First-principles data

At the PET-OMAD-S (machine-learned potential) level, Janus PtSSe (P3m1) (remark: doubtful: it includes the strain energy of another functional's geometry) shows a formation energy of -0.41 eV/atom.

According to r²SCAN, CaH2GeO4 (I-42d) has a hole mass (harmonic mean over directions) of 2.791 m_e.

According to GGA-PBEsol, the (110) face of YScInN₃ (#107) (film thickness 9.3 Å) has a mean distance to the nearest neighbour of 2.234 Å, a distance between the film's outermost nuclei of 7.141 Å and a shortest distance between two atoms of 2.144 Å.

According to MACE-MPA-0 (machine-learned potential), ordered Na₀.₅Li₀.₅Ta₀.₅Nb₀.₅O₃ (#5) has a highest zone-centre vibration of the computed cell of 727.5 cm⁻¹.

At the r²SCAN level, the (010) face of ZrSn₂ (#70) (film thickness 7.3 Å) shows a work function of 4.41 eV.

At the LDA level, a neutral Ge antisite on the C site in Si₄Ge₃C (#215) (32-atom supercell) shows a density of states within about 0.4 eV of the Fermi level of 0.069 states/eV per atom.

According to GGA-PBE, a (001) thin film of elemental ruthenium (Ru) (thickness ≈ 10 Å, Co substituted for the outermost Ru) has a calculated band gap of 0.00 eV.

At the PBE+D3(BJ) level, the (110) face of rutile-type silicon(IV) oxide (film thickness 8.8 Å) (remark: doubtful: it includes the strain energy of another functional's geometry) shows a surface energy of 1.85 J/m2. In the lab, SiO2 (amorphous) shows a mean surface energy of 0.26 J/m² (296 K, total surface energy, anhydrous, heat of solution).